Simulation summary

DFT-r2SCAN run on amorphous oxide of In and Ga in the atomic ratio 3:1, O atom (bonded to 3 In and 1 Ga; 2.82 Å from the defect) at interstitial H (charge -1; as a hydroxyl; nearest metals Ga at 2.4 Å, In at 2.6 Å, In at 2.7 Å, In at 2.8 Å and In at 2.9 Å) (remark: not checked against measurements; a learned potential made the glass; metals trap two of the electrons, and in HSE06 such forms are almost never as stable as charge +1; includes a lasting rearrangement of the glass; without the cell's charged background, about 0.2 eV higher per unit of positive charge; with the core hole its sign may differ) finished: initial-state oxygen 1s core-electron binding energy minus its mean value in the film without defects = -0.37 eV, initial-state oxygen 1s core-electron binding energy minus that of the same atom without the defect = 0.23 eV